Computed values

## 3C-SiC (space group F-43m), Cr on Si's site, neutral, 2 unpaired electrons, 1e20 defects/cm³
HSE06 (partly with r2SCAN force constants) + T-matrix and Boltzmann transport results
remark: the same calculation in r2SCAN missed its lab check; leaves out scattering by the defect's spin or reorientation; from a small supercell, whose images affect the defect strongly
average phonon-defect scattering rate at 2 THz due to the mass difference only: 0.051 ns⁻¹
average phonon-defect scattering rate at 3 THz due to the mass difference only: 0.30 ns⁻¹
average phonon-defect scattering rate at 4 THz due to the mass difference only: 1.2 ns⁻¹
average phonon-defect scattering rate at 6 THz due to the mass difference only: 14 ns⁻¹
average phonon-defect scattering rate at 8 THz due to the mass difference only: 77 ns⁻¹
average phonon-defect scattering rate at 12 THz due to the mass difference only: 37 ns⁻¹

## gallium zinc oxide (amorphous, 5 Ga per 1 Zn), Ga atom (with a share of the trapped electrons; neighbours O at 1.86, 1.88 and 1.93 Å; nearest metal Ga at 2.45 Å; 1.53 Å from the defect) at an O vacancy (charge 0; the missing O was bonded to 3 Ga; nearest metals Ga at 1.5 Å, Ga at 1.9 Å, Ga at 2.5 Å, Ga at 3.1 Å and Ga at 3.5 Å)
LAK on r2SCAN geometries results
remark: such values missed their lab check; a learned potential made the glass; the sign means little, as η is near 1
quadrupole interaction constant C_Q of the ⁷¹Ga nucleus: 17.7 MHz
asymmetry parameter η of the electric field gradient tensor: 0.97

## hexagonal Mg$_2$Ca (space group P6$_3$/mmc, No. 194), relaxed using the r2SCAN functional
DFT-HSE06 results
average Fermi velocity: 7.12 ×10⁵ m/s

## the gas-phase protolysis MoOF4 + HN(CH3)2 → MoO(N(CH3)2)F3 + HF
transition-state theory with Eckart tunneling on ωB97M-V//ωB97X-D3(BJ) results
remark: this method missed its lab check on rates
common logarithm of the limiting high-pressure reaction probability per collision at 100 °C: -8.6
common logarithm of the limiting high-pressure reaction probability per collision at 200 °C: -7.8
common logarithm of the limiting high-pressure reaction probability per collision at 300 °C: -7.3
common logarithm of the limiting high-pressure reaction probability per collision at 400 °C: -7.0

## cubic Cu (copper) (space group Fm$\bar{3}$m, No. 225), free-standing (111) slab, 0.41 nm thick,, thickness 2 ML, temperature 300 K, current direction [1$\bar{2}$1]
PBEsol on rescaled r2SCAN geometries results
remark: not checked against measurements
width-normalized ballistic conductance: 6.52 G₀/nm
ballistic conductance per unit area: 1.23 ×10¹⁵ S/m²
ratio of ballistic conductance per cross-sectional area to that of the bulk: 1.08
σ/σ$_{bulk}$ (same constant τ): 1.08

## (110) surface of molybdenum with a 2×1 superstructure of oxygen in threefold hollows at half-monolayer coverage, N atom (in C9H17N2Zr; bonded to 2 C and Zr, and to Mo of the surface) of reacted ZrCp(NMe2)3 (split into C9H17N2Zr (on Mo and O) and C2H6N (on Mo)), adsorbate coverage of 0.89 per nm²
PBEsol ΔSCF on r2SCAN+rVV10 geometries results
remark: its lab check passed, but had no case like this; other products may be lower
nitrogen 1s electron binding energy below the Fermi level after calibration against a single experimental peak: 398.39 eV

## the gas-phase dissociation B(O)H → BH + O
r2SCAN-D4//ωB97X-D3(BJ) results
remark: not checked against measurements
D_0: 9.85 eV

## amorphous Si3N4 with 4.3 NH2 and 4.3 NH per nm², bis(2,4-dimethylpentadienyl)ruthenium adsorbed on a full inhibitor layer of acetic acid (bound by AcOH + NH2* → C2H3O2* + NH3; 4.3 per nm²), 1.16 nm² cell, gas at 10 Pa
transition-state theory on ωB97M-V//r2SCAN+rVV10 results
remark: not checked against measurements; one patch of a glass that a learned potential made; the slab has a lower form; with estimated vibrations
common logarithm of the fraction of sites occupied by the intact molecule at equilibrium at 250 °C, disregarding reactions: -6.7

## Cl_O defect in a-In-Ga-O (In/Ga = 3/1), site-averaged
DFT-HSE06 results
remark: a learned potential made the glass; not checked against measurements; some sites trap no further electrons; some of its traps are shallow in r2SCAN, and may ionise in a larger cell
E$_c$ − ε(+1/−1): -0.82 eV

## gas-phase reaction SiH3(NsBu2) + H2O → SiH3(OH) + HNsBu2
ωB97M(2)//PBE0-D3(BJ) results
remark: not checked against measurements
298 K reaction enthalpy: -43.3 kJ/mol

## [BF(OH)$_3$]- in aqueous media, tetrahedral, spin multiplicity 1
ωB97M-V/SMD//B3LYP-D4 with 12 explicit outer waters results
total intrinsic atomic orbital (IAO) charge on the outer waters: -0.27 e

## the gas-phase reaction Hf(CH3O)(MeCp)2(CH3) + HOSiH2OSiH2OH → Hf(OSiH2OSiH2OH)(CH3O)(MeCp)(CH3) + MeCpH, second reactant: a molecular model of a pair of neighbouring silanols; surface modeled: silica; MeCpH: 1-methylcyclopentadiene
ωB97X-D3(BJ) results
entropy of activation at 298 K and 1 bar (singlet pathway, from separated reactants): -220.4 J/(mol K)
ZPE(TS) − ΣZPE(isolated reactants) for the singlet path: -8.4 kJ/mol

## aqueous deprotonation reaction [WO$_2$(OH)(H$_2$O)$_3$]⁺ → [WO$_2$(OH)$_2$(H$_2$O)$_2$] + H⁺
DLPNO-CCSD(T)/CBS//B3LYP-D4 plus ωB97M-V/SMD solvation with no outer waters and a literature proton hydration energy results
remark: the same calculation in ωB97M-V/SMD missed its lab check; the method's mean absolute error on like measurements is 4.4 log units
acidity constant pK_a at 25 °C: -4.2

## C2H2 adsorbed on Ru(10-11)
optB88-vdW//rev-vdW-DF2 results
remark: the same calculation in rev-vdW-DF2 missed its lab check
binding energy to the surface (negative if bound): -3.18 eV
ΔE$_{form}$ (ref. CH$_4$(g) and H$_2$(g)): 1.25 eV

## a-InGaZnO$_4$ functionalized with OH at 6.9 groups/nm², Ga atom (bonded to 3 C, and to O of the surface) of intact adsorbed GaEt3, adsorbate coverage of 0.86 per nm²
HSE06 ΔSCF on r2SCAN+rVV10 geometries results
remark: not checked against measurements; one small patch, and a learned potential made the glass; the surface is metastable, as it has a lower form
core-level Ga 2p3/2 binding-energy shift (relative to Ga bonded to 3 C in gaseous GaEt3): -1.92 eV

## N_Rh substitutional defect 0.8 Å beneath the Si-terminated MnP-type RhSi(011) surface, axis convention b < a < c, N relaxes away from the substitutional site
rev-vdW-DF2 results
remark: this method missed its lab check on pure metals
ΔE$_{sub}$ (N from NH$_3$(g) − 3/2 H$_2$(g), Rh to Rh(s)): 2.97 eV
segregation energy E$_{seg}$ with respect to the same type of site at a depth of 3.3 Å (negative if this site is favoured): -0.21 eV

## Si(110) with a single hydrogen atom chemisorbed on each first-layer silicon atom, etch step (*Si)(*SiH)2SiH + HF(g) → (*SiH)2SiHF + *SiH (HF breaking the Si-Si back bond), cell area 1.25 nm²
r2SCAN+rVV10 results
outward dipole moment of the cell at the TS relative to the unreacted surface: -0.05 e Å
Hirshfeld charge of the reacting F in the TS: -0.07 e
Hirshfeld charge of the reacting H in the TS: 0.09 e
outward supercell dipole with surface-bound products minus that of the starting surface: -0.09 e Å

## gaseous MnI, name: manganese monoiodide
B2GP-PLYP-D3(BJ)//ωB97X-D3(BJ) results
remark: the quintet is spin-contaminated, so the true gap may differ much
electronic energy of the quintet state with respect to the septet state: 0.53 eV

## hexagonal TaN (tantalum(III) nitride) (space group P$\bar{6}$m2, No. 187), free-standing (0001) slab, 0.72 nm thick,, 5 atomic layers thick, Ta-terminated top and bottom, top side covered with 6.7 ordered O adatoms per nm², current in the [1$\bar{1}$00] direction at 300 K
RPBE on rescaled r2SCAN geometries results
remark: not checked against measurements; a slightly lower magnetic state may exist
width-normalized ballistic conductance: 7.31 G₀/nm
ballistic conductance per unit area: 0.778 ×10¹⁵ S/m²
ratio of ballistic conductance per cross-sectional area to that of the bulk: 18.8
σ/σ$_{bulk}$ (same constant τ): 16.8

## gaseous RuCpH(CO)2, name: dicarbonyl(cyclopentadienyl)hydridoruthenium
PBE0-D3(BJ)//ωB97X-D3(BJ) results
remark: not checked against measurements; the ion is at best metastable
vertical detachment energy of the anion: 1.10 eV

## the gas-phase ion-pair formation e⁻ + SiPhF3 → SiF3⁻ + Ph⁺ + e⁻
ωB97M-V//ωB97X-D3(BJ) results
remark: not checked against measurements
reaction threshold energy from thermochemistry at 0 K: 10.31 eV

## the reaction CHOH* → COH* + H* on Al/Ni-terminated NiAl(110)
r2SCAN+rVV10//rev-vdW-DF2 results
remark: the same calculation in rev-vdW-DF2 missed its lab check
E$_{TS}$ − E$_{IS}$, with the adsorbed reactant as initial state: 0.71 eV

## cleavage of fluorine from surface-bound TiF$_4$, with TiF$_3$ and F both staying adsorbed, on Al$_3$Ti(110) terminated by aluminum
optB88-vdW//rev-vdW-DF2 results
remark: the same calculation in rev-vdW-DF2 missed its lab check
E$_{TS}$ − E$_{IS}$, with the adsorbed reactant as initial state: 1.03 eV
transition-state energy relative to the gas-phase reactant: -1.45 eV

## 1,2,4-triazole adsorbed on TiN(111), with a full layer of O in the places of the next N, molecularly adsorbed at 1.08 per nm²
rev-vdW-DF2 results
remark: not checked against measurements; an idealized termination; a bond of the surface opens
ΔE$_{ads}$ (negative means binding): -0.71 eV

## gaseous GeF3I, name: trifluoroiodogermane
ωB97X-D3(BJ) results
germanium–fluorine distance (centre to ligand): 1.708 Å
r(Ge-I): 2.422 Å
F–Ge–F angle: 107 deg
F–Ge–I interatomic angle: 112 deg

## cleavage of the Si–O bond in Si(CH$_3$)(OH)$_2$-OSi(OH)$_3$, a molecular model of low-k organosilicate glass, by aqueous HF + H$_3$O⁺, explicit solvation by 3 extra waters, 1 molar etchant in preassociated form, associative channel
ωB97M-V/C-PCM//B3LYP-D4 results
remark: this method missed its lab check; the change with temperature is unreliable
common logarithm of the transition-state theory (TST) rate per bond per second with 1 molar pre-associated etchant at 80 °C: 3.9

## an adatom of Y on free-standing monolayer 1T-SnS2
r2SCAN+rVV10 results
remark: a further charge may be stable
favoured charge state q for E$_F$ in the middle of the gap: 1 e

## free-standing (110) slab of monoclinic (P21/c) HfO$_2$ with 8 cation layers, with 4 adsorbed H$_2$O per face in a 38 Å² surface unit cell
r2SCAN+rVV10 results
remark: not checked against measurements; some molecules are loosely bound and turn easily; sensitive to the arrangement of H; the k-mesh can miss a band edge
electron affinity E$_{vac}$ − E$_C$ (bulk E$_C$, avg. of both faces): 2.12 eV

## CuAu-I ordered In$_{0.5}$Ga$_{0.5}$As (space group P$\bar{4}$m2, No. 115), Ga-on-As antisite, ordered alloy, ground-state structure in each charge state
DFT-HSE06 results
remark: not checked against measurements
shift of the defect formation energy on -1.5% hydrostatic volume change, q = -1, Fermi level pinned at the valence band maximum: 24 meV
ΔE$_{form}$ (-2% biaxial strain, (001) plane, q = -1, E$_F$ at VBM): -138 meV

## reaction in water with reactants H$_2$SO$_4$ and SiF(OH)$_2$(OSiH$_3$) and products SiF(OH)$_2$(OS(O)$_2$(OH)) and SiH$_3$(OH), 1 M in pure H2O, no dissociation, no explicit solvent waters
PBE0-D3(BJ)/SMD//B3LYP-D4 results
remark: checked against only a few measurements
free energy of reaction ΔG$_r$ (T = 25 °C): 29.4 kJ/mol

## a-In–Ga–Zn–O with cation ratio In:Ga:Zn = 4:2:3, Zn atom (neighbours O at 1.93, 1.98, 2.17 and 2.37 Å; H at 1.70 Å; nearest metal Zn at 2.61 Å; 1.7 Å from the defect) at an O vacancy holding one H (charge +1; as H on metal; the missing O was bonded to 1 In, 1 Ga and 2 Zn; nearest metals Zn at 1.9 Å, Zn at 2.0 Å, Ga at 2.9 Å, Ga at 3.0 Å and In at 3.7 Å)
LAK on r2SCAN geometries results
remark: such values missed their lab check; a learned potential made the glass; includes a lasting rearrangement of the glass; the sign means little, as η is near 1
⁶⁷Zn quadrupolar coupling constant C_Q: -18.1 MHz
asymmetry parameter η of the electric field gradient tensor: 0.98

## amorphous Ti$_{42}$C$_{17}$N$_{41}$ with one Ti atom replaced by Nb, site-averaged
DFT-r2SCAN results
remark: not checked against measurements; a learned potential made the glass
site-substitution energy against elemental bulk Nb and Ti: 1.03 eV